Fe2CoNiGe8 (iron cobalt nickel germanide) (space group Immm, No. 71), (010) in-plane biaxial strain of +1.6% | SevenNet-0 (machine-learned potential) | atomic volume: 17.5 Å³/atom
In3GaAl3Sb7 (space group R3m) | PET-OMAD-S+D3(BJ) (machine-learned potential) | atomic volume: 30.2 Å³/atom
ScTiNb2Si2 (scandium titanium niobium silicide) (space group Ima2, No. 46) | DFT (r2SCAN) | atomic volume: 17.4 Å³/atom
Al4SnGeTe2 (space group I-4, No. 82), uniaxial strain ε = +1.2% along [110] | hybrid DFT (HSE06) | atomic volume: 28.7 Å³/atom